Calculated properties

Task: estimate the transition-state theory on HSE06-D3(BJ)//r²SCAN+rVV10 result for the reaction O-H* + O-WCl5* → (O)2WCl4* + HCl (later ligand exchange; following O-H* + WCl6 → O-WCl5* + HCl; the grafted W is bonded to one O of the surface) on amorphous SiO2 with 4.1 OH per nm² (1.45 nm² cell) (remark: r2SCAN+rVV10 missed its lab check on barriers; may be largely strain; one patch of a glass that a learned potential made).
Answer: log10 of the rate constant in s⁻¹ at 100 °C -13.4, log10 of the rate constant in s⁻¹ at 200 °C -8.0, log10 of the rate constant in s⁻¹ at 300 °C -4.6 and log10 of the rate constant in s⁻¹ at 400 °C -2.1

Task: estimate the harmonic transition-state theory on r²SCAN+rVV10//rev-vdW-DF2 result for the N₂H₄* → 2 NH₂* step on the Rh(211) surface at an EtCp precoverage of 1.7 per nm² (1.78 nm² cell) (remark: the same calculation in rev-vdW-DF2 missed its lab check on clean surfaces' barriers; the slab's lower magnetic state isn't used).
Answer: log10 of the forward rate coefficient in s⁻¹ at 200 °C 10.0, log10 of the forward rate coefficient in s⁻¹ at 300 °C 10.6, log10 of the forward rate coefficient in s⁻¹ at 400 °C 11.1 and lg(k_rev/s⁻¹) at 300 °C, site-normalised, unit coverages -11.2

Task: estimate the r2SCAN result for a Sc dopant on a Si site (Sc(Si)) in sinoite (disilicon dinitride oxide) (net spin 1 μB at charge 0 and 0 μB at charge -1) (remark: such energies were too low in their lab check).
Answer: vertical optical emission energy, conduction band to defect, charge 0 before capture 4.70 eV and optical ionization energy (vertical) for hole detrapping from charge 0 0.93 eV

Q: What does ωB97M-V/SMD//B3LYP-D4 give for the Ge-N bond-breaking reaction in wet etching of an oxidized germanium nitride surface (modeled as the cluster GeF₃-NHGe(OH)₃) by aqueous OH⁻ (3 further explicit waters, etchant at 1 mol/L, associative path) (remark: this method missed its lab check; no saddle was found, so a constrained structure stands in for it)?
A: The relative electronic energy of TS1 (Ge–O bond forming, separated reactants = 0) is -81.7 kJ/mol.

Q: What does r2SCAN give for an O vacancy with added NH near the a-Al₂O₃/a-SiO₂ interface (0.6 Å into the amorphous Al2O3 from interface 1) (remark: one site in one model; shallow levels aren't counted)?
A: The equilibrium trap charge state with E_F at E_v of a-Al₂O₃ is 1 e and the charge state of lowest formation energy at the conduction band minimum of amorphous Al₂O₃ is 0.00 e.

Task: estimate the rev-vdW-DF2 result for Rh(CH₂CHCH₂) on Al/Rh-terminated RhAl(110) in the presence of preadsorbed iodine (3.0 × 10¹⁴ atoms/cm²) (1.01 nm² cell).
Answer: Bader charge on the adsorbate (net) -0.97 e, adsorption-induced work function change -0.35 eV and top harmonic vibrational frequency of the adsorbed species 3095 cm^-1

Q: What does LAK on r²SCAN geometries give for a Ga atom (bonded to 4 O at 1.80 to 1.88 Å) in amorphous In-Ga-Zn oxide (In:Ga:Zn = 1:4:1) (defect-free, quenched sample 6) (remark: such values missed their lab check; a learned potential made the glass)?
A: The nuclear quadrupole coupling constant C_Q of ⁷¹Ga is -17.7 MHz.

Task: estimate the r²SCAN molecular dynamics result for a recoiling Te atom in antimony tritelluride (tetradymite structure, bonded to 6 Sb, 140-atom cell at 0 K, at r2SCAN+rVV10's lattice, kicked along [0.07 -1 0.93 0.13], 47° from pointing at a bonded neighbour, on a line that passes 1.9 Å from the Te atom 4.0 Å ahead, one trajectory after a recoil of 13.1 eV).
Answer: PKA displacement at t = 7.73 fs 0.34 Å, PKA displacement at t = 10.28 fs 0.45 Å, PKA displacement at t = 15.45 fs 0.68 Å, PKA displacement at t = 23.46 fs 1.01 Å, PKA displacement at t = 35.01 fs 1.46 Å and PKA displacement at t = 51.55 fs 2.01 Å